Task: estimate the MGGAC result for the (100) face of Ru₅Rh [C2/m] (12.3-Å-thick slab).
Answer: average DOS within approximately ±0.2 eV of the Fermi level 1.018 states/eV per atom

Task: estimate the SG4 result for the (010) face of Pd₅Au₂Zn₂ [C2/m] (7.9-Å-thick slab) (remark: doubtful).
Answer: average DOS within approximately ±0.2 eV of the Fermi level 0.465 states/eV per atom

Task: estimate the vdW-DF3-opt2 result for CaMgY₂ [P4/mmm].
Answer: average DOS within approximately ±0.2 eV of the Fermi level 1.200 states/eV per atom and ⟨vF⟩ 1.767 10⁵ m/s

Task: estimate the PBEsol result for the (001) surface of SnGe2 [Imma] (12.0 Å film, hydrogen-capped).
Answer: average DOS within approximately ±0.2 eV of the Fermi level 0.038 states/eV per atom and surface formation energy with respect to the bulk and H₂ molecules 0.588 J/m²

Task: estimate the HSE06 result for the (100) face of KAgInCl₆ [C2] (10.4-Å-thick slab).
Answer: average DOS within approximately ±0.2 eV of the Fermi level 0.488 states/eV per atom

Q: What does r2SCAN+SOC give for the (010) face of Pt₆Ge₃Si [Amm2] (5.2-Å-thick slab)?
A: The average DOS within approximately ±0.2 eV of the Fermi level is 0.415 states/eV per atom.

Task: estimate the PBEsol result for Mn₂FeGa [Fm3̄m].
Answer: average DOS within approximately ±0.2 eV of the Fermi level 0.960 states/eV per atom, ⟨vF⟩ 1.492 10⁵ m/s, near-EF spin polarization 51.24 %, GH 70.48 GPa, modulus of elasticity (Hill average) 187.0 GPa and elastic tensor component C11 214.8 GPa

Task: estimate the r2SCAN+rVV10 result for the (010) face of AgCuNiSn [Ama2] (8.9-Å-thick slab) (remark: doubtful).
Answer: average DOS within approximately ±0.2 eV of the Fermi level 0.479 states/eV per atom